Simulation summary

formula; space group; system; functional; remark; result; experiment
MoSeTe; No. 186; -; rev-vdW-DF2; -; computed energy band gap 0.64 eV; -
CaLiAs; No. 189; -; DFT-r2SCAN; doubtful: it includes the strain energy of another functional's geometry; formation energy -1.23 eV atom⁻¹; -
sulvanite Cu3NbSe4; P-43m; Re substituting for Nb, 1 in 4; DFT-PBEsol; -; ΔE_sub 3.69 eV; -
Hf5C3N2; No. 12; sulfur on the carbon site (site 1 of 2), substitution level 1/9; LAK; doubtful: it includes the strain energy of another functional's geometry; ΔE_sub 0.37 eV; -
(001) HfZrO4 surface; No. 14; slab thickness = 5.4 Å; DFT-PBEsol; -; ionization potential (IP) 6.76 eV; -
ZnTe; No. 186; neutral tellurium interstitial, 36 atoms/cell; DFT-PBEsol; -; largest atomic shift in the host crystal 1.325 angstrom; -
CdCl2; No. 166; two-dimensional (2D) nanosheet, 1 monolayer; r2SCAN+D4; -; me* 0.47 m_e; -
TiSn3O8; No. 21; -; rigid-ion Morse (force field); -; volume per atom 12.8 A^3/atom; -
beta-Ge3N4; No. 176; -; PET-OMat-S+D3(BJ) (machine-learned potential); -; "Voigt–Reuss–Hill shear modulus 78.58 GPa; VRH-averaged elastic modulus E 205.7 GPa; stiffness matrix element C11 291.4 GPa; stiffness matrix element C12 147.2 GPa; stiffness matrix element C13 84.93 GPa; stiffness matrix element C33 398.5 GPa"; Ge3N4 (γ, spinel, Fd-3m): shear modulus 141 GPa (nanoindentation)
Ba2ZrTiO6; No. 123; -; DFT (LDA); doubtful: it includes the strain energy of another functional's geometry; formation energy -3.57 eV atom⁻¹; -
Mo4O2Se3Te3; No. 6; -; rev-vdW-DF2; -; average bond length from O to its 3 closest atoms 2.112 angstrom; -
(010) SrTaNO2 surface; No. 26; slab thickness = 17.2 Å; DFT-r2SCAN; doubtful: it includes the strain energy of another functional's geometry; surface energy σ 1.90 J/m^2; -